Within optB88-vdW//rev-vdW-DF2, Cu(dmap)2 adsorbed on Al-terminated θ-CuAl2(001) precovered with 21.9 Cu per nm² (1.83 nm² cell, dmap: 1-dimethylamino-2-propoxide) (remark: the same calculation in rev-vdW-DF2 missed its lab check on clean surfaces; the surface itself rearranges; a bond is so stretched that an adsorbate may be little more than its pieces; the layer has a lower arrangement that the search missed; the layer is metastable; it binds differently on the clean surface) is found to have a change in adsorption energy from the clean surface (positive if weaker) of 0.46 eV.
Within DD-PBE0, O-site N in amorphous In-Zn mixed oxide ([In]:[Zn] = 1:3) (at an O site originally bonded to Zn at 1.99 Å, Zn at 2.02 Å, In at 2.13 Å, In at 2.30 Å) (remark: a learned potential made the glass; not checked against measurements, and a related check on crystals missed; one site in one model) is found to have a transition level below conduction band (+1/-1) of 1.47 eV and a transition level above valence band (+1/-1) of 1.38 eV.
Bis(ethylbenzene)molybdenum adsorbed on a full inhibitor layer of 3-hexyne (bound by hexyne → C6H9* + ½ H2; 3.3 per nm²), less one molecule per cell, on clean Mo(110) (1.54 nm² cell, gas at 10 Pa) was studied in transition-state theory on r2SCAN+rVV10 (remark: not checked against measurements; a structure isn't fully relaxed; with estimated vibrations), where its log10 of the equilibrium fractional coverage by the intact molecule, ignoring reactions (250 °C) equals -7.3.
WCl6/RuAl(110), clean surface (coverage 1.00 per nm², reacted: split into WCl4 (on Al and Ru) and 2 × Cl (on Al and Ru), 2 W-Cl bonds opened) was studied in vdW-DF2 (remark: the same calculation in r2SCAN+rVV10 missed its lab check; other products may be lower), where its reactive adsorption energy from the gas (negative if exothermic) equals -4.16 eV.
Within HSE06 on r2SCAN geometries, an O atom (bonded to 2 In and 1 Ga; 3.64 Å from the defect) at an O vacancy holding two H (charge +2; as one H on metal and a hydroxyl; the missing O was bonded to 1 Ga and 2 Zn; nearest metals Ga at 1.8 Å, Zn at 2.5 Å, Zn at 2.8 Å, In at 3.1 Å and Ga at 3.7 Å) in a-InGaZnO4 (low density, 4.75 g/cc) (remark: such values missed their lab check; a learned potential made the glass; the sign means little, as η is near 1) is found to have a quadrupole coupling C_Q of ¹⁷O of -3.65 MHz.
Mn segregated at the Σ7 (21-30)[0001] symmetric tilt grain boundary in hcp Ru (one solute atom per 0.61 nm²) was studied in r2SCAN (remark: this method missed its lab check), where its segregation energy from a substitutional site in bulk Ru (negative if bound) (most stable site) equals -0.72 eV.
wurtzite GaN with 25% Zn and 12.5% Nb on the cation sublattice (stress-free, one quasi-random Ga30Zn12Nb6N48 cell) was studied in LDA (remark: not checked against measurements), where its lattice constant a equals 3.204 Å and its lattice constant c equals 5.173 Å.
Within DD-r2SCAN, Ca on Si's site in 4H-SiC in P63mc (on the quasi-cubic site of Si, net spin 1 μB at charge +1 and 2 μB at charge 0) (remark: the spin is unsure; may be a broken-symmetry spin state; such values missed their lab check) is found to have a relaxation energy (charge +1, from the geometry of charge 0) of 0.42 eV, a Huang Rhys factor (charge +1, from the geometry of charge 0) of 7.7, an effective phonon energy (charge +1, along the +1/0 configuration coordinate) of 47 meV, a relaxation energy (charge 0, from the geometry of charge +1) of 0.32 eV, a Huang Rhys factor (charge 0, from the geometry of charge +1) of 5.9 and an effective phonon energy (charge 0, along the +1/0 configuration coordinate) of 46 meV.
the gas-phase reaction SnMe3(OEt) → SnHMe3 + MeCHO was studied in transition-state theory on r2SCAN-D4//PBE0-D3(BJ) (remark: not checked against measurements), where its log10 of the high-pressure rate constant in s⁻¹ (200 °C) equals -7.7, its log10 of the high-pressure rate constant in s⁻¹ (300 °C) equals -4.0 and its log10 of the high-pressure rate constant in s⁻¹ (400 °C) equals -1.4.
Within HSE06 ΔSCF on r2SCAN geometries, an O atom (neighbours Zn at 1.99 Å (which has 4 O), In at 2.12 Å (6 O), In at 2.16 Å (5 O), In at 2.34 Å (5 O); 2.47 Å from the defect) at interstitial H (charge -1; as H on metal; nearest metals In at 1.9 Å, In at 2.1 Å, In at 2.9 Å, In at 3.2 Å and In at 3.7 Å) in amorphous In-Ga-Zn oxide (In:Ga:Zn = 3:1:1) (remark: not checked against measurements; a learned potential made the glass; usually not the lowest form at this charge; includes a lasting rearrangement of the glass; without the cell's charged background, about 0.2 eV higher per unit of positive charge) is found to have a core-level O 1s binding-energy shift (relative to its element's mean in the defect-free film) of -0.54 eV.
Within rev-vdW-DF2//r2SCAN+rVV10, an inhibitor layer of benzaldehyde (bound by benzaldehyde → C7H5O* + ½ H2) on clean Cu(111) (1.48 nm² cell) (remark: r2SCAN+rVV10 missed its lab check on layers' densities and losses; the full layer is unfavourable at 200 °C and 100 Pa; this layer may not form) is found to have a saturation coverage (until sites run out or further molecules gain over 0.5 eV less than the first) of 4.7 molecules per nm².
Within RPBE, an isolated Ru adatom on Ti(0001) under 3% biaxial compressive strain (remark: not checked against measurements; probably depends on the cell's size; the clean slab's structure differs between functionals) is found to have a hopping diffusion barrier in the easiest direction of 0.273 eV.
Within PBE0-D3(BJ)//ωB97X-D3(BJ), the gas-phase dissociative electron attachment e⁻ + TiF(NMe2) → TiF + NMe2⁻ (remark: not checked against measurements) is found to have a thermochemical threshold energy at 0 K of 3.02 eV.
the gas-phase reaction RhO2 → Rh + O2 was studied in CCSD(T)//PBE0-D3(BJ) (remark: not checked against measurements; the program warned about an electronic state; spin-orbit coupling is treated only roughly; a ground state's spin is unsure), where its reaction enthalpy at 298 K equals 403.4 kJ/mol.
BuSH adsorbed on fluorinated monoclinic HfO2(-111), with 18.3 F per nm² (coverage 0.76 per nm², intact) was studied in r2SCAN+rVV10 (remark: the surface is metastable, as it has a lower form; a bond of the surface opens), where its net Bader charge on the adsorbate equals 0.17 e and its vacuum level shift on adsorption equals -0.62 eV.
F occupying the oxygen site in amorphous 4:2:3 In-Ga-Zn oxide (at an O site originally bonded to Zn at 2.08 Å, In at 2.11 Å, In at 2.18 Å, In at 2.21 Å) was studied in DD-PBE0 (remark: a learned potential made the glass; not checked against measurements; one site in one model), where its reaction energy of filling the O vacancy (negative if favourable) (from ½F2, charge 0 when empty and +1 when filled, Fermi level at the conduction band minimum) equals -4.45 eV and its reaction energy of filling the O vacancy (negative if favourable) (from ½F2, charge +2 when empty and +1 when filled, Fermi level at the conduction band minimum) equals -4.99 eV.
the gas-phase dissociation MoO2(NMe2)2⁻ → MoO2(NMe2) + NMe2⁻ was studied in ωB97M-V//ωB97X-D3(BJ) (remark: not checked against measurements), where its dissociation energy at 0 K equals 3.90 eV.
Within r2SCAN, the (F_O–Si_Hf) defect complex in ordered Hf0.5Zr0.5O2 in Pc (an ordered alloy, in its lowest form at each charge) (remark: not checked against measurements) is found to have a relaxation volume (charge -1, Fermi level at the valence band top) of 7.1 Å³, a relaxation volume (charge -1, Fermi level at the conduction band bottom) of 5.0 Å³, a slope of the formation energy with tensile biaxial strain in the (001) plane (charge -1, Fermi level at the valence band top) of -232 meV/% and a slope of the formation energy with tensile strain under uniaxial stress along [100] (charge -1, Fermi level at the valence band top) of -72 meV/%.
Ti migration by the interstitial mechanism in W2C in P-31m was studied in optB86b-vdW on r2SCAN geometries (remark: not checked against measurements), where its migration barrier (in all three dimensions) equals 1.36 eV and its solution energy at the highest saddle (against bulk Ti) equals 5.27 eV.
perovskite SrTiO3 with 1 Ti replaced by Hf in a supercell of 4 formula units ((111) film clamped to the lattice of SrRuO3, space group P1, pseudocubic axes a ≤ b ≤ c, single domain at 0 K and fixed strain) was studied in LDA (remark: the same calculation in r2SCAN+rVV10 missed its lab check; for one orientation of the dopants; seems to include a switch that may be irreversible; the cell is polar, so this may be a frozen ferroelectric's response; omits the quantum motion that keeps real SrTiO3 non-polar), where its permittivity between fields of ±1 MV/cm (normal to the film) equals 177, its polarization induced by 1 MV/cm (normal to the film, in the stiffer sense) equals 11.53 μC/cm² and its energy density stored at 1 MV/cm (normal to the film, in the stiffer sense) equals 4.48 J/cm³.
Within PBEsol, N_i in tungsten silicide WSi2 in I4/mmm (remark: not checked against measurements) is found to have a formation energy relative to that of N's most stable site (extreme W-rich limit, where a native defect costs no energy) of 1.11 eV, a formation energy relative to that of N's most stable site (extreme Si-rich limit, where a native defect costs no energy) of 2.23 eV and a formation energy relative to that of N's most stable site (chemical potentials midway between their two extremes) of 0.00 eV.
In_Zn in cubic ZnSe was studied in DD-RSH-CAM (remark: a charge may not be stable; a further charge may be stable; this method missed its lab check), where its highest stable charge equals 1 e and its lowest stable charge equals -1 e.
The reaction Ru(tmm)(CO)3 → Ru(tmm)(CO)2* + CO (Ru(tmm)(CO)3 = tricarbonyl(trimethylenemethane)ruthenium) at a full inhibitor layer of acetic acid (bound by AcOH + OH* → C2H3O2* + H2O; 5.6 per nm²) on Cu2O(100) with 5.6 bridging OH per nm² (a model of copper's native oxide) (1.43 nm² cell) was studied in HSE06-D3(BJ)//r2SCAN+rVV10 (remark: not checked against measurements; a surface atom is drawn up, over an unknown barrier; from a constrained structure, not a true saddle; its electronic state is in doubt), where its transition-state energy (relative to the separated reactants) equals 5.39 eV, its activation barrier (from the adsorbed state) equals 5.83 eV and its shift of the transition-state energy by the inhibitor (inhibited less uninhibited surface, each at its best site) equals 4.37 eV.
the gas-phase dissociation NEt3 → CH3CH2N(CH2)CH2CH3 + CH3 (parent molecule: triethylamine) was studied in ωB97M-V//ωB97X-D3(BJ) (remark: not checked against measurements), where its bond dissociation energy at 0 K equals 3.36 eV.